First-principles data

MACE-MPA-0 (machine-learned potential) run on rhombohedral In4P2BiSb (space group R3m) finished: B0 = 45 GPa
PET-OMat-S (machine-learned potential) run on orthorhombic TaNbMoC3 (space group Imm2) finished: B0 = 301 GPa